At the rev-vdW-DF2 level, HfTaC2 (hafnium tantalum carbide) (P4/mmm) shows a density of states within about 0.4 eV of the Fermi energy of 0.239 states/eV per atom. At the r2SCAN+D3(BJ) level, TiMo2ReS8 (titanium molybdenum rhenium sulfide) (Pmm2) shows a density of states within about 0.4 eV of the Fermi energy of 0.385 states/eV per atom. According to PBEsol, an indium atom occupying a cadmium lattice site (next to 6 Se) in Cd4SSe3 (Pm-3m) (12.5% In substitution) (remark: doubtful) has a density of states within about 0.4 eV of the Fermi energy of 0.092 states/eV per atom. According to PBEsol, an arsenic atom occupying a germanium lattice site (next to 1 Ge and 3 Sn) in Ge3Sn (P3m1) (1 in every 27 substituted) has a density of states within about 0.4 eV of the Fermi energy of 0.158 states/eV per atom. According to r2SCAN, Ag3Au3Sn2 intermetallic (P-6m2) (remark: doubtful) has a density of states within about 0.4 eV of the Fermi energy of 0.253 states/eV per atom. At the vdW-DF-cx level, O substituting for C (next to 4 Nb and 2 Ta) in TaNbC (P2/m) (1 in 8) shows a density of states within about 0.4 eV of the Fermi energy of 0.378 states/eV per atom. According to PBE, HfWN2 (P-6) has a density of states within about 0.4 eV of the Fermi energy of 0.127 states/eV per atom. According to PBEsol, TaNb2Ru9 intermetallic (P-3m1) has a density of states within about 0.4 eV of the Fermi energy of 1.097 states/eV per atom. At the r2SCAN level, Hf substituting for Zr in ZrAl3 (C2/m) (1 in 8) shows a density of states within about 0.4 eV of the Fermi energy of 0.253 states/eV per atom. According to LDA, NbW2MoS8 (Pmm2) has a density of states within about 0.4 eV of the Fermi energy of 0.227 states/eV per atom. At the LDA level, a neutral Te-on-Bi antisite (site 2 of 2) in BiScSTe2 (R3m) (30-atom cell) shows a density of states within about 0.4 eV of the Fermi energy of 0.234 states/eV per atom. According to PBEsol, a neutral vacant potassium site in K2RhF6 (potassium hexafluororhodate(IV)) (P-3m1) (simulation box of 27 atoms) has a density of states within about 0.4 eV of the Fermi energy of 0.535 states/eV per atom, a spin polarization near EF of -74.30 %, a net spin magnetisation per cell of 4 μB and a maximum local spin moment of 0.670 μB.